H2Se adsorbed on the clean C54 TiSi2(001) surface, coverage 0.64 per nm², intact / r2SCAN+rVV10 (remark: the thin slab distorts; the surface is metastable, as it has a lower form; at best metastable, as a reacted form is lower in r2SCAN+rVV10) / net charge of the adsorbed species by Bader partitioning -0.01 e / ΔΦ -0.27 eV
indium zinc oxide (amorphous, 1 In per 5 Zn), O atom (neighbours Zn at 2.07 Å (which has 3 O), Zn at 2.11 Å (5 O), Zn at 2.11 Å (4 O), Zn at 2.14 Å (4 O), In at 2.24 Å (6 O); 2.58 Å from the defect) at an O vacancy (charge 0; the missing O was bonded to 4 Zn; nearest metals Zn at 1.7 Å, Zn at 1.7 Å, Zn at 1.8 Å, Zn at 2.4 Å and Zn at 3.2 Å) / r2SCAN with half a core hole (remark: such values missed their lab check; a learned potential made the glass) / ΔE_onset (O K-edge XAS, relative to the same atom without the defect) -0.37 eV / defect-induced shift of the same atom's O K-edge absorption centroid -0.33 eV
amorphous In-Ga-Zn-O (In:Ga:Zn = 5:1:6), In atom (with a share of the trapped electrons; neighbours O at 2.05, 2.18 and 2.18 Å; nearest metal In at 2.89 Å; 1.56 Å from the defect) at an O vacancy (charge 0; the missing O was bonded to 2 In and 2 Zn; nearest metals In at 1.6 Å, In at 1.9 Å, Zn at 2.3 Å, Zn at 2.7 Å and Zn at 2.9 Å) / HSE06 ΔSCF on r2SCAN geometries (remark: not checked against measurements; a learned potential made the glass) / In 3d BE shift vs. mean In BE of the defect-free film -0.70 eV
ZrC (zirconium carbide) [#225], bismuth incorporated on the zirconium sublattice (Bi_{Zr}) / DFT (r2SCAN) / QTAIM atomic charge q(Bi) 1.25 e / Bi magnetic moment 0 Bohr magnetons / V_rel 7.4 Å3 / minimum Bi-C distance 2.46 Å
monoclinic HfO2, lithium interstitial paired with scandium incorporated on the hafnium sublattice (Li_{i}–Sc_{Hf}), charge +1, spin 1/2, about C1 symmetry, nucleus: Sc with 7 O at 2.04 to 2.27 Å and 1 Li at 2.43 Å, part of the defect, 2.19 Å from the atom with the most spin / hybrid DFT (HSE06) (remark: transition-metal guests' couplings missed their lab check) / isotropic component of the ⁴⁵Sc hyperfine interaction -9.76 MHz / axial anisotropic part b of the scandium-45 hyperfine tensor (A∥ = a + 2b) 0.53 MHz
rutile SnO2, zinc incorporated on the tin sublattice paired with tantalum incorporated on the tin sublattice (Zn_{Sn}–Ta_{Sn}), charge 0, spin 1/2, about Cs symmetry, nucleus: Sn with 6 O at 2.01 to 2.14 Å, 2.14 Å from the atom with the most spin / r2SCAN on HSE06 geometries / spin-up minus spin-down electron count in the atom's Voronoi cell -0.007 electrons
adsorbate-free Ru(0001), C atom (bonded to N and 3 C; one of 2 alike) of intact adsorbed W(NtBu)2(NMe2)2, coverage 0.63 per nm² / r2SCAN+rVV10 (remark: partly dissociated, with a bond stretched by over 18%; at best metastable, as a reacted form is lower) / d_C-N 1.50 Å / d_min(C–C) 1.52 Å / longest C–C bond 1.53 Å / height above the topmost non-hydrogen atom of the adsorbate-free surface 3.0 Å
Sb at the Σ13 (431)[-111] symmetric tilt grain boundary in bcc Mo, one solute atom per 1.01 nm² / DFT (r2SCAN) (remark: only its sign was checked against measurements) / Rice-Wang change in cleavage work per impurity atom (negative when embrittling), impurity left in place on cleavage -1.94 eV / change in work of separation per area, solute retained at the site exposed by cleavage -0.31 J/m2
Ni3Si (nickel silicide) [#221], solute Ru atoms, rich limits set by the pure elements or spontaneous vacancies, ignoring other compounds / RPBE on r2SCAN geometries (remark: the same calculation in r2SCAN missed its lab check; this route is in doubt) / equilibrium activation energy Q for diffusion via Ni vacancies in the Ni-rich limit, measured from its lowest-energy site 2.36 eV / equilibrium Ea for Ni-vacancy-assisted diffusion from the ground-state site, Si-rich 1.79 eV
Si2Cl6(ads) → SiCl2SiCl3(ads) + Cl(ads) on Si-terminated PtSi(011), axes b < a < c, at an Pt precoverage of 17.7 nm⁻², 1.58 nm² cell / rev-vdW-DF2 / transition-state Si–Cl bond length for the bond being broken 2.12 Å / TS imaginary mode frequency with a frozen slab (absolute value) 41 1/cm / net Bader charge of the adsorbate at the transition state 0.07 e / ZPE correction to the forward barrier -0.01 eV
bixbyite In2O3, titanium incorporated on the indium sublattice paired with nitrogen incorporated on the oxygen sublattice (Ti_{In}–N_{O}), charge +3, spin 1/2, on the In site with 6 O at a mean 2.19 Å, about C1 symmetry, nucleus: Ti with 5 O at 1.94 to 2.00 Å and 1 N at 1.97 Å, part of the defect, 1.97 Å from the atom with the most spin / PBEsol on HSE06 geometries (remark: not checked against measurements) / ⁴⁷Ti quadrupolar coupling constant 44.6 MHz
a bilayer of α-In2Se3-type In2Te3 (fourfold side down) sliding from AbBcA BaAcB to AbBcA CbBaC stacking, sites lettered from the bottom, anions in capitals / DFT (LDA) (remark: not checked against measurements; rough, as the gap is nearly or fully closed; a layer's own planes slip at some shifts, so it may keep its form only by symmetry; a change to the β form may be easier than sliding) / sliding barrier (out of AbBcA CbBaC stacking) 35.92 meV per unit cell / sliding barrier per area (out of AbBcA CbBaC stacking) 2.281 meV/Å² / sliding barrier (out of AbBcA BaAcB stacking) 28.35 meV per unit cell
Pd2Si (palladium silicide) [#189], antimony incorporated on the palladium sublattice (Sb_{Pd}), the lowest of the inequivalent sites / DFT (r2SCAN) / QTAIM atomic charge q(Sb) 0.46 e / Sb magnetic moment 0 Bohr magnetons / V_rel 16.4 Å3 / minimum Sb-Pd distance 2.60 Å / minimum Sb-Si distance 2.94 Å
amorphous Ga2O3, Ga atom (bonded to 4 O; 3.08 Å from the defect) at an O vacancy holding one H (charge -1; as H on metal; the missing O was bonded to 3 Ga; nearest metals Ga at 1.4 Å, Ga at 1.5 Å, Ga at 2.6 Å, Ga at 2.8 Å and Ga at 3.4 Å) / LAK on r2SCAN geometries (remark: such values missed their lab check; a learned potential made the glass; the structure isn't a minimum in HSE06; metals trap two of the electrons) / C_Q(⁷¹Ga) 29.3 MHz
4H-SiC [P63mc], Tc on Si's site, 4H polytype, charge -1, on the Si site with 4 C at 1.89 to 1.90 Å, atom: C with 3 Si at 1.83 Å and 1 Tc at 2.03 Å, 2.0 Å from the defect / r2SCAN ΔSCF (remark: such values missed their lab check) / C 1s BE shift referenced to the same crystallographic site in the pristine host -0.97 eV / C 1s binding energy minus its site-averaged value in the defect-free lattice -1.00 eV / initial-state contribution to the C 1s core-level shift relative to the same site in the perfect crystal -0.76 eV / screening contribution to the C 1s binding-energy shift with respect to the corresponding site in the pristine crystal -0.21 eV
a free-standing (0001) film of 6 cation layers cut from hexagonal (P-3m1) La2O3, indexed on a 3.9 × 3.9 × 6.1 Å cell, 2×2 cell, bare, doped with 1 Al for La per 53 Å² cell, dopants in the second cation layer / one-shot HSE06 on r2SCAN+rVV10 orbitals and geometries (remark: not checked against measurements) / solution energy (taking up corundum and giving off hexagonal La2O3) 1.082 eV per Al
zinc-blende InP [F-43m], Ga on P's site, charge +3, spin 1/2, about Cs symmetry, nucleus: P with 4 In at 2.51 to 2.58 Å, 4.52 Å from the atom with the most spin, mean of 2 alike / hybrid DFT (HSE06) (remark: this charge is never the stable one) / spin-up minus spin-down electron count in the atom's Voronoi cell 0.044 electrons / local s-channel spin population (PAW-sphere projection) 0.002 electrons / p-projected spin magnetization within the atom's PAW sphere 0.023 electrons / d contribution to the site's PAW-sphere spin magnetisation 0.001 electrons
indium zinc oxide (amorphous, 1 In per 3 Zn), O atom (bonded to 2 In and 1 Zn; to 2 In and 2 Zn without the defect; 2.89 Å from the defect) at an O vacancy holding one H (charge -1; as H on metal; the missing O was bonded to 3 In and 1 Zn; nearest metals Zn at 1.8 Å, In at 1.9 Å, Zn at 2.0 Å, In at 2.8 Å and In at 3.7 Å) / DFT (r2SCAN) (remark: such values missed their lab check; a learned potential made the glass; it may ionize in a larger cell; metals trap two of the electrons, and in HSE06 such forms are almost never as stable as charge +1; includes a lasting rearrangement of the glass) / C_Q(¹⁷O) 4.34 MHz / quadrupolar asymmetry 0.57
gadolinium-doped HfO2, antipolar orthorhombic phase (Pbca), 6.25% of cation sites doped, 1.56% of oxygen sites vacant as compensation, clamped to the polar phase's (001) plane at 0% biaxial strain, in its own lowest orientation, one quasi-random Hf30Gd2O63 cell / DFT (LDA) (remark: not checked against measurements) / short lattice constant of the pseudocubic cell 4.996 Å / intermediate axis length of the pseudocubic unit cell 5.022 Å / longest pseudocubic lattice parameter 5.199 Å
p(2×2)-O on Ir(111) at a quarter monolayer in fcc hollows, band of the antisymmetric Ru-C stretch of CH bonded to two C and Ru (mixed with the skeletal bend at Ru bonded to 10 C; skeletal bend at C bonded to three C and Ru; the higher in wavenumber of 2 such; one mode per cell) at the reacting site after the step Ru(EtCp)2 → C14H17Ru* + H* (Ru(EtCp)2 dissociates at a C-H bond of an ethyl's CH3), 1.0 nm² cell / r2SCAN+rVV10 (remark: such values missed their lab check in r2SCAN+rVV10; the product may have lower forms) / harm. freq. 448 1/cm / harmonic frequency of the deuterated isotopologue (D replacing H) 422 1/cm
the second intermediate in the aqueous cleavage of the Si-O bond of SiF3-OAl(OH)2(H2O) (a cluster model of a silicate of Al) by F⁻, 3 further explicit waters, etchant at 1 mol/L, associative path; at this point: adduct / ωB97M-V/SMD//B3LYP-D4 / WBI(Si–O_leaving) 0.60 / q_IAO(central Si) 2.07 e / IAO charge on the leaving O -0.88 e
uncharged aqueous species [WO2(C2HO4)2(C2H2O4)(H2O)], distorted octahedral, singlet, ligand bound by 3 carboxyl O, protonated at carboxyl O ×4; ligand, in any protonation state: oxalate / B3LYP-D4/C-PCM with no outer waters / harmonic frequency of the highest-energy normal mode 3798 1/cm
amorphous In-Ga-Zn-O (In:Ga:Zn = 2:1:1), In atom (bonded to 5 O; 3.31 Å from the defect) at an O vacancy with one H 2.3 Å away (charge -1; as H on metal; the missing O was bonded to 1 In, 1 Ga and 1 Zn; the metals nearest to the vacant site are Ga at 1.6 Å, In at 1.8 Å, Zn at 2.6 Å, Zn at 2.9 Å and Ga at 3.4 Å) / DFT (r2SCAN) (remark: such values missed their lab check, which had only other elements; a learned potential made the glass; metals trap two of the electrons, and in HSE06 such forms are almost never as stable as charge +1) / nuclear quadrupole interaction constant C_Q(¹¹⁵In) 279 MHz / quadrupolar asymmetry 0.79
indium zinc oxide (amorphous, 2 In per 1 Zn), O atom (bonded to 2 In and 2 Zn at 1.91 to 2.18 Å), defect-free, quenched sample 4 / DFT (r2SCAN) (remark: such values missed their lab check; a learned potential made the glass) / C_Q(¹⁷O) 1.76 MHz / quadrupolar asymmetry 0.78